DFT results

Formula, Symmetry, System, Functional, Result
CoGa3, P42/mnm, (111) surface, RPBE, ΔE_H (RPBE) -0.21 eV; ΔE_S (RPBE) -1.238 eV; RPBE adsorption energy difference E_ads(H) − E_ads(S) 1.02 eV
tau-boride Ni21B6Sb2(1 0 0), -, -, RPBE, ΔE_H (RPBE) -0.49 eV; CH3 adsorption energy (RPBE) 0.64 eV; E_ads(H) − E_ads(CH3) (RPBE) -1.13 eV